Simulation summary

crystal; space group; theory; result
NiGaVO₅; C2/c; r2SCAN+U; calculated E_gap 2.58 eV
Sc₂TcO₅; Cmcm; r²SCAN; enthalpy of formation -2.97 eV/atom
NaScZr₂Se₆; P-31m; r2SCAN+rVV10; enthalpy of formation -1.66 eV/atom
MgBeTe₂; I-42d; r2SCAN+rVV10; enthalpy of formation -0.71 eV/atom
olivine-type Mg₂SiSe₄; -; HSEsol; "calculated Eg^dir 3.01 eV; crystal density 4.07 g/cm3; energy above the convex hull of competing phases -22 meV atom⁻¹"
Na₂Ni₂TeO₆; Pnma; r2SCAN+U; "maximum on-site magnetic moment 1.68 μ_B; μ_0M_s 0.00 T; energetic preference for ferromagnetism over the lowest-lying alternative ordering -4 meV per magnetic atom"
Th4C3; Pm-3m; r²SCAN; B0 118 GPa
KSn₂P₂; P6₃/mmc; r²SCAN; "crystal density 4.25 g/cm3; energy above the convex hull of competing phases 10 meV atom⁻¹; crystal binding energy relative to isolated atoms 3.14 eV/atom; DOS(EF) 0.29 per eV per atom"